Calculated properties

Task: estimate the r2SCAN result for Au3Ta6N2 (C2/m, No. 12).
Answer: orientationally averaged coefficient of linear thermal expansion α_L at 300 K from fully quasiharmonic r²SCAN calculations 9.2 ×10⁻⁶ K⁻¹ and fraction of the positive contribution to thermal expansion canceled by modes with negative Grüneisen parameters at 300 K (r2SCAN) 0.00 %

Task: estimate the r2SCAN result for Y2Ba3O6 (R-3c, No. 167).
Answer: orientationally averaged coefficient of linear thermal expansion α_L at 300 K from fully quasiharmonic r²SCAN calculations 15.0 ×10⁻⁶ K⁻¹, fraction of the positive contribution to thermal expansion canceled by modes with negative Grüneisen parameters at 300 K (r2SCAN) 0.00 %, lowest linear thermal expansion coefficient in any direction at 300 K (r2SCAN) 9.1 ×10⁻⁶ K⁻¹ and maximum directional CTE α_max (r2SCAN, 300 K) 16.0 ×10⁻⁶ K⁻¹

Q: What does r2SCAN give for TaAlSrBaO6 (F-43m, No. 216)?
A: The orientationally averaged coefficient of linear thermal expansion α_L at 300 K from fully quasiharmonic r²SCAN calculations is 8.5 ×10⁻⁶ K⁻¹ and the fraction of the positive contribution to thermal expansion canceled by modes with negative Grüneisen parameters at 300 K (r2SCAN) is 0.00 %.

Task: estimate the r2SCAN result for V2CuO6 (P21/c, No. 14).
Answer: orientationally averaged coefficient of linear thermal expansion α_L at 300 K from fully quasiharmonic r²SCAN calculations 9.7 ×10⁻⁶ K⁻¹ and fraction of the positive contribution to thermal expansion canceled by modes with negative Grüneisen parameters at 300 K (r2SCAN) 7 %

Task: estimate the r2SCAN result for GdAsO4 (I41/amd, No. 141).
Answer: orientationally averaged coefficient of linear thermal expansion α_L at 300 K from fully quasiharmonic r²SCAN calculations 3.6 ×10⁻⁶ K⁻¹ and fraction of the positive contribution to thermal expansion canceled by modes with negative Grüneisen parameters at 300 K (r2SCAN) 23 %